With r²SCAN molecular dynamics, we obtain for one impact of a neutral 50 eV Ar atom on Si(111), with one H on each top Si atom, after 5.2 exchanges per nm² of H for Cl (incident along the normal, on a line that passes 1.16 Å from Cl 2.0 Å above the top and 1.16 Å from Si 0.1 Å below the top, slab at 0 K, depths below the host's highest atom, negative above it) (remark: one trajectory, not a mean) a total kinetic energy of the slab atoms after 484.4 fs of 10.30 eV and a total kinetic energy of the slab atoms after 525.1 fs of 10.48 eV.
Calculations on one impact of a neutral 50 eV Ar atom on bare Mo(110) (incident at 55° from the normal, on a line that passes 1.26 Å from Mo at the top and 1.00 Å from Mo at the top, slab at 0 K, depths below the host's highest atom, negative above it) with r²SCAN molecular dynamics (remark: one trajectory, not a mean) yield a total kinetic energy of the slab atoms after 78.8 fs of 7.99 eV, a total kinetic energy of the slab atoms after 121.4 fs of 3.79 eV and a total kinetic energy of the slab atoms after 289.4 fs of 4.32 eV.
With r²SCAN molecular dynamics, we obtain for one impact of a neutral 25 eV Kr atom on surface-fluorinated monoclinic HfO2(-111) (F areal density 18.3 nm⁻²) (normal incidence, aim point 0.1 Å from the highest-lying Hf, line–atom distances 0.54 Å (F, 1.8 Å above top) and 0.10 Å (Hf, at top), 0 K slab, depth = distance below the highest host atom, negative when above) (remark: one trajectory, not a mean) a total kinetic energy of the slab atoms after 91.4 fs of 12.52 eV, a total kinetic energy of the slab atoms after 125.5 fs of 8.23 eV, a total kinetic energy of the slab atoms after 156.8 fs of 7.37 eV, a total kinetic energy of the slab atoms after 210.2 fs of 8.77 eV, a total kinetic energy of the slab atoms after 237.2 fs of 7.65 eV and a total kinetic energy of the slab atoms after 279.2 fs of 8.01 eV.